DFT results

We ran GGA-PBEsol on the (11-20) surface of InAl2NAs2 (P3m1) (9.6 Å film) and found that its ionisation energy is 5.22 eV. When Sc$_\text{Nb}$ in cation-ordered rocksalt NbLi$_3$O$_4$ (1 in 4) is calculated with HSE, the computed largest energy gap near the Fermi level is 3.647 eV, the computed HOMO-LUMO gap is 1.262 eV, the net μ$_{spin}$ per cell is 2 μ_B and the maximum spin magnetic moment on a single atom is 0.604 μ_B. When a neutral Te vacancy (site 3 of 3) in MgZn2Te3 (Cmc21) (24-atom cell, from the pure elements) is calculated with HSE, the defect formation enthalpy ΔH$_f$ is 3.54 eV. We ran r²SCAN on Pd4Au4Bi (I4/mmm) and found that its unit-cell parameter a is 8.763 Å, its c-axis lattice parameter is 4.021 Å, its ρ$_{calc}$ is 15.30 g/cc, its average nearest-neighbor distance is 2.860 Å and its shortest interatomic contact is 2.850 Å.